Q: What does RPBE + dilute-defect thermodynamics give for Al vacancy in Zr4Al3 [P6/mmm] (remark: the same calculation in r2SCAN missed its lab check on diffusion in compounds)?
A: The apparent activation energy of defect formation at 300 °C in the perfectly stoichiometric compound is 1.91 eV, the apparent defect formation energy at 300 °C, 0.2 at.% excess Al is 2.72 eV and the apparent defect formation energy at 300 °C, 0.2 at.% excess Zr is 1.09 eV.

Q: What does r²SCAN + dilute-defect thermodynamics give for an Al vacancy defect (Va_Al) in tetragonal vanadium trialuminide [No. 139] (Al3Ti-type (D0_22) structure, site symmetry -4m2, multiplicity 4) (remark: this method missed its lab check on diffusion in compounds; uses lower magnetic states in which it wasn't relaxed)?
A: The apparent activation energy of defect formation at 300 °C in the perfectly stoichiometric compound is 2.20 eV, the apparent defect formation energy at 300 °C, 0.2 at.% excess Al is 2.65 eV and the apparent defect formation energy at 300 °C, 0.2 at.% excess V is 1.86 eV.